Computed values

Calculations on monoclinic V₂Cr₂Tl₃RbCl₁₂ (space group Pm, #6) (element: Cr) with r2SCAN+U+V (U and V by linear response) yield a maximum local magnetic moment (r2SCAN+U+V) of 3.49 μB.